DFT results

With r²SCAN+rVV10, we obtain for initially bare InP(110), after adsorbing 6.1 HBr per nm² (1.47 nm² cell) (remark: a rebuilt layer, which a real surface needn't reach) an initial mean Bader charge on lifted surface In with 3 bonds to added Br of 0.87 e, an average Bader atomic charge after the modification, for lifted surface In bonded to 3 of the added Br of 1.36 e, an average length of the intact In–P back bonds before surface modification (lifted surface In bonded to 3 added Br) of 2.509 Å and a d_avg of uncleaved indium–phosphorus back bonds once the surface is modified (lifted surface In carrying 3 added Br) of 2.586 Å.

Calculations on a slab of GaN(0001) passivated with OH on ¾ of its uppermost Ga atoms and H2O on the remaining ¼, at an added HCl coverage of 3.8 per nm² (1.05 nm² cell) with r²SCAN+rVV10 (remark: a rebuilt layer, which a real surface needn't reach; the polar slab has an unscreened field; the starting surface has a lower form) yield an initial mean Bader charge on lifted surface O with 1 bonds to added H of -1.25 e and an average Bader atomic charge after the modification, for lifted surface O bonded to 1 of the added H of -1.26 e.

Calculations on Br-adsorbed Au(100) (θ = 11.9 Br/nm², initially adsorbate-free surface) (1.34 nm² cell) with r²SCAN+rVV10 (remark: a rebuilt layer, which a real surface needn't reach) yield an initial mean Bader charge on lifted surface Au with 2 bonds to added Br of -0.04 e, an average Bader atomic charge after the modification, for lifted surface Au bonded to 2 of the added Br of 0.25 e, a bond length d_avg before modification (unbroken backbonds to Au neighbors, lifted surface Au coordinated to 2 added Br) of 2.901 Å and an average length of the intact Au–Au back bonds after surface modification, for a lifted surface Au bonded to 2 added Br of 2.948 Å.

With r²SCAN+rVV10, we obtain for initially bare TiN(100), after replacing 11.2 N per nm² by 2 O each (0.71 nm² cell) (remark: a rebuilt layer, which a real surface needn't reach) an average Bader charge, before surface modification, on surface Ti atoms that receive 1 added O of 1.78 e, an average Bader charge on surface Ti atoms with 1 added O, after surface modification of 1.95 e, an average initial length of the Ti–N back bonds left unbroken by the modification, for surface Ti atoms that bond to 1 added O of 2.110 Å and a mean Ti–N back-bond length after modification, intact back bonds of surface Ti bonded to 1 added O of 2.116 Å.